Computed values

crystal & symmetry & system & theory & remark & result \\
\hline
rhombohedral C$_5$Ta$_3$V$_2$ & No. 166 & neutral vacancy on the Ta sublattice (site 1 of 2), 40-atom supercell, referenced to the pure elements & optB88-vdW & doubtful: it includes the strain energy of another functional's geometry & defect formation enthalpy ΔH$_f$ 4.04 eV \\
Rb2CaZn2Se3S & Cm & - & HSE06 & - & conduction-band effective mass 0.25 m0 \\
rhombohedral Al$_5$AsPSb$_3$ & No. 160 & neutral vacancy on the As sublattice, periodic cell with 40 atoms & TASK & - & theoretical max. energy gap near E$_F$ 0.427 eV; theoretical energy gap between occupied and unoccupied states 0.000 eV \\
HfZr & P-6m2 & neutral Hf vacancy, under +3% of biaxial strain in the (0001) plane, 36-atom cell & PBEsol & - & electronic DOS in a window of about ±0.4 eV centered on the Fermi energy 1.026 states/eV per atom \\